First-principles data

With PBEsol on HSE06 geometries, we obtain for Cl substituting for O adjacent to C substituting for O (Cl_O–C_O) in baddeleyite (ZrO2) (charge -2, spin 1/2, on the O site with 4 Zr at a mean 2.21 Å and the O site with 3 Zr at a mean 2.09 Å, about C1 symmetry, nucleus: Zr with 7 O at 2.02 to 2.31 Å, 3.27 Å from the atom with the most spin) (remark: hardly checked against measurements for such a metal; the orbital term is left out, and may be large; the isotropic part lacks core polarization) a ⁹¹Zr anisotropic hyperfine coupling constant b (A∥ = a + 2b) of -0.84 MHz.
Calculations on gaseous CH3CHF (name: 1-fluoroethyl radical) with binary-encounter-Bethe (BEB) theory on G0W0 levels//ωB97X-D3(BJ) (remark: not checked against measurements) yield a Maxwellian-averaged ionization rate coefficient at an electron temperature of 2 eV of 1.3e-16 m³/s, a Maxwellian-averaged ionization rate coefficient at an electron temperature of 3 eV of 9.6e-16 m³/s, a Maxwellian-averaged ionization rate coefficient at an electron temperature of 5 eV of 6.4e-15 m³/s and a Maxwellian-averaged ionization rate coefficient at an electron temperature of 10 eV of 3.7e-14 m³/s.
With optB88-vdW//rev-vdW-DF2, we obtain for cyclo[CCH2CHCHCHCH2CH2CH]* → cyclo[CCHCH2CH2CHCHCHCH]* + H* on Al/Cu-terminated θ-CuAl2(101) (remark: not checked against measurements) a reaction energy for separately adsorbed reactants and products of 0.24 eV.
Calculations on the reaction (CH3)2NNH2* → N(CH3)2* + NH2* on Ir(111) precovered with 1.9 hfac per nm² (1.61 nm² cell, hfac: hexafluoroacetylacetonate) with rev-vdW-DF2 yield a stretched N–N distance of the dissociating bond in the transition state of 2.10 Å, a ν‡ (magnitude of the imaginary frequency, fixed slab) of 82 cm⁻¹, a total net Bader charge of the adsorbed species in the TS geometry of 0.09 e and a ZPVE correction to the forward barrier height of -0.13 eV.
Calculations on the band of the symmetric stretch of H bonded to Mo and Si (mixed with the antisymmetric stretch of H bonded to Mo and Si; 2 modes per cell) at the reacting site before the step Cl* + SiH3* → SiH3Cl (earlier: SiH3Cl dissociates at its bond to Cl) on pristine Mo(110) (simulation cell of 1.1 nm²) with r²SCAN+rVV10 (remark: not checked against measurements) yield an IIR per cell (E ⊥ surface) of 20 km/mol.
Calculations on gaseous CoH(cod) (name: (1,5-cyclooctadiene)hydridocobalt) with ωB97M-V//ωB97X-D3(BJ) (remark: spin-contaminated) yield a Co 3d character of the added electron's orbital in the geometry-optimised anion of 95 % and a root-mean-square radius of the excess electron's orbital at the optimized anion geometry of 0.9 Å.
Calculations on hydrogen interstitial defect in amorphous In-Ga-Sn oxide of metal composition In:Ga:Sn = 4:1:1 (sample-averaged, EF = CBM, ½H2 reference) with DFT (r2SCAN) (remark: a learned potential made the glass; not checked against measurements) yield a lowest defect formation energy over all sites, charge state +1 of -1.67 eV and an E_form at the most stable site (q = -1, hydride only for q = -1) of 1.23 eV.
With r²SCAN+rVV10, we obtain for the band of the antisymmetric C-H stretch of CH3 bonded to Si (6 modes per cell) at the reacting site before the step SiMe3* → SiMe2* + Me* (earlier: SiMe3(NMe2) dissociates at its bond to NMe2) on pristine Al(111) (simulation cell of 1.1 nm²) a d_avg of the bonds involved in the stretching mode of 1.095 Å and a Cartesian interatomic force constant along the bond of 29.8 eV/Å².
With r²SCAN+rVV10, we obtain for the reaction La-O + HCl → La-Cl + H-O of one molecule with one La-O bond in amorphous La2O3 (at one 2.41 Å bond picked as typical, with the attacked La bonded to 6 O, and the leaving O to 4 La at angles of 95°, 98° and 110° to the bond, in the product) (remark: a learned potential made the glass; other bonds change too; the molecule falls apart with no barrier; the attacked bond doesn't fully break) a Bader atomic charge Q of the attacked lanthanum centre of 2.08 e, a Bader charge q(O) of the leaving atom of -1.37 e, a Bader effective charge of the Cl atom originating from the molecule of -0.77 e and a Bader charge on the transferred H atom of 0.59 e.
With r²SCAN on HSE06 geometries, we obtain for S substituting for O (S_O) in ZrHfO4 (space group No. 7) (polar orthorhombic phase, Hf and Zr in alternate (001) planes, charge +3, spin 1/2, on the O site with 2 Hf and 1 Zr at a mean 2.11 Å, about C1 symmetry, nucleus: O with 1 S at 2.06 Å, 2 Hf at 2.21 to 2.35 Å and 2 Zr at 2.30 to 2.37 Å, 2.06 Å from the atom with the most spin) (remark: this charge is never the stable one; in a test radical the isotropic part was over 25% off the all-electron value) a ¹⁷O hyperfine coupling (Axx + Ayy + Azz)/3 of -101 MHz and a ¹⁷O dipolar hyperfine coupling T (A∥ = a_iso + 2T) of -48.0 MHz.
With PW6B95-D3(BJ)//ωB97X-D3(BJ), we obtain for the gas-phase protolysis Co(CH2CHCH2)(CO)3 + HN(CH3)2 → Co(N(CH3)2)(CO)3 + CH3CHCH2 (remark: the same calculation in ωB97M-V missed its lab check on activation energies) an enthalpy barrier at 298 K with respect to the free reactants on the triplet potential energy surface of 126.8 kJ/mol.
With binary-encounter-Bethe (BEB) theory on Hartree-Fock orbitals with an ωB97M-V threshold, we obtain for gaseous TaCl(OH) (name: chloro(hydroxo)tantalum) (remark: not checked against measurements; a ground state's spin is unsure) a Maxwellian-averaged ionization rate coefficient at an electron temperature of 2 eV of 7.9e-16 m³/s.
Calculations on a single In adatom at a square-microfacet (A-type) step on the Ru(0001) surface with transition-state theory on r²SCAN+rVV10 with PBEsol's prefactor (remark: this method missed its lab check on barriers; the slab's magnetism may be an artefact) yield a terrace hopping rate per path at 25 °C of 3.5e+10 s⁻¹.
Calculations on the 8-cation-layer free-standing (100) slab of NaCl-type AlN (Fm-3m) (3 adsorbed H2O per face in a 2×2 cell (32 Å²)) with r²SCAN+rVV10 (remark: this method missed its lab check; it may have no barrier to the lower form; only metastable) yield a specific surface energy (mean of both faces, relative to the crystal and free H2O at 0 K) of -1.2 J/m² and an integral adsorption energy per H2O, starting from the uncovered film (negative for exothermic uptake) of -2.030 eV.
Calculations on an O atom (bonded to 1 Ga and 2 Zn; 3.82 Å from the defect) at an O vacancy (charge +2; the missing O was bonded to 1 Ga and 3 Zn; nearest metals Ga at 2.1 Å, Zn at 2.4 Å, Zn at 2.4 Å, Zn at 2.6 Å and Zn at 3.3 Å) in Ga-Zn-O in the amorphous phase (Ga:Zn at. ratio 1:2) with DFT (r2SCAN) (remark: such values missed their lab check; a learned potential made the glass; includes a lasting rearrangement of the glass; the sign means little, as η is near 1) yield a C_Q(¹⁷O) of -4.16 MHz and an asymmetry parameter η of the electric field gradient tensor of 0.93.
With rev-vdW-DF2, we obtain for the reaction SiH3N(CH3)2* → N(CH3)2* + SiH3* on Si-terminated IrSi(011) (axes b < a < c) precovered with 19.1 Ir per nm² (A = 1.57 nm²) (remark: this method missed its lab check on clean surfaces' barriers; it may split as it lands; only an estimate, as no saddle converged; a reactant or product has no intact minimum; further bonds break past the saddle) a reaction barrier measured from the adsorbed reactant of 0.09 eV.
With LAK on r²SCAN geometries, we obtain for a Zn atom (bonded to 4 O at 1.93 to 1.98 Å) in amorphous In-Ga-Zn oxide (In:Ga:Zn = 5:1:6) (defect-free, quenched sample 7) (remark: such values missed their lab check; a learned potential made the glass) a nuclear quadrupole coupling constant C_Q of ⁶⁷Zn of 17.5 MHz.
Calculations on the reaction Sn-O-H* + SiCl4 → Sn-O-SiCl3* + HCl (next cycle's ligand exchange; following O-H* + SnCl4 → O-SnCl3* + HCl and then O-SnCl3* + H2O → O-SnCl2(OH)* + HCl and then O-SnCl2(OH)* + H2O → O-SnCl(OH)2* + HCl and then O-SnCl(OH)2* + H2O → O-Sn(OH)3* + HCl; the grafted Sn is bonded to one O and one OH of the surface) on α-cristobalite SiO2(101) with 4.9 single silanols per nm² (1.63 nm² cell) with transition-state theory on HSE06-D3(BJ)//r²SCAN+rVV10 (remark: r2SCAN+rVV10 missed its lab check on barriers; a higher saddle may lie on the way; the starting surface has a lower form) yield a log10 of the gas-surface reaction rate per available site (s⁻¹) at a reactant partial pressure of 1 Torr and 100 °C of 1.4, a log10 of the gas-surface reaction rate per available site (s⁻¹) at a reactant partial pressure of 1 Torr and 200 °C of 1.2, a log10 of the gas-surface reaction rate per available site (s⁻¹) at a reactant partial pressure of 1 Torr and 300 °C of 1.1, a log10 of the gas-surface reaction rate per available site (s⁻¹) at a reactant partial pressure of 1 Torr and 400 °C of 1.0, a log10(kf/s⁻¹) at 100 °C starting from the adsorbed pre-reaction complex of 5.0 and a log10(kf/s⁻¹) at 200 °C starting from the adsorbed pre-reaction complex of 6.3.
With r²SCAN+rVV10, we obtain for the reaction TaCl5 → TaCl4* + Cl* (dissociative adsorption) on pristine Rh(111) surface (surface supercell of 0.99 nm²) (remark: r2SCAN+rVV10's magnetism here may be an artefact) a net charge of the reacting Rh atom from Bader analysis of the transition state of 0.08 e, a net charge of the reacting Ta atom from Bader analysis of the transition state of 2.15 e and a net charge of the reacting Cl atom from Bader analysis of the transition state of -0.47 e.
Calculations on O-site vacancy in 1:2 Sn:Zn amorphous oxide (cation atomic ratio) (EF − E_CBM = 0, Δμ = 0 with respect to ½O2) with hybrid DFT (HSE06) (remark: a learned potential made the glass; not checked against measurements) yield a SD of E_form over sites (charge state +2) of 0.85 eV.
Calculations on the reaction Ge-Se + HCl → Ge-Cl + H-Se of one molecule with one Ge-Se bond in a-GeSe2 (scission of a representative 2.38 Å bond, with 4 Se around the attacked germanium and 2 Ge subtending 80° at the leaving selenium) with transition-state theory on r²SCAN+rVV10 (remark: not checked against measurements; a learned potential made the glass; the highest of 2 saddles; no tunnelling or back reaction) yield a log₁₀(k0/s⁻¹) at 25 °C, with the zero-point term absorbed into the prefactor k0 of 12.4, a log10 of the rate constant in s⁻¹ from the pre-reaction complex at 400 °C of 3.0, a log10 of the number of reactions per bond per second at 400 °C when equilibrated with the gas at 1 bar of -0.4, a log₁₀(k0/s⁻¹) at 400 °C, with the zero-point term absorbed into the prefactor k0 of 12.0, a log10 of the rate constant in s⁻¹ from the pre-reaction complex at 900 °C of 6.7 and a log10 of the number of reactions per bond per second at 900 °C when equilibrated with the gas at 1 bar of 2.3.
Calculations on a surface Co atom (bonded to 9 Co, and to B and Cl of the adsorbate; 0.1 Å above the adsorbate-free surface's top heavy atom; one of 3 alike) beside the adsorbed product of the step BCl3 → BCl2* + Cl* on bare Co(0001) surface (surface coverage 1.19 nm⁻²) with RPBE ΔSCF on r²SCAN+rVV10 geometries (remark: its lab check passed, but had no case like this; the product may have lower forms; about the mean of a spin-split line) yield a ΔEB(Co 2p3/2) relative to the substrate line of -0.07 eV.
Calculations on an O vacancy with added F near the interface of SiO2 on GaN(1-100) (0.7 Å into the amorphous SiO2 from interface 1) with hybrid DFT (HSE06) (remark: one site in one model; this method missed its lab check) yield a 69Ga isotropic hyperfine interaction at the main spin-bearing atom, charge state 0 of 2425.2 MHz.
With r²SCAN on HSE06 geometries, we obtain for Ti on Si's site next to interstitial N in 4H-SiC (space group P63mc) (4H polytype, charge 0, spin 1/2, on the quasi-cubic site of Si, about Cs symmetry, nucleus: Si with 4 C at 1.85 to 1.89 Å, 2.65 Å from the atom with the most spin, mean of 2 alike) a spin-up minus spin-down electron count in the atom's Voronoi cell of 0.062 electrons.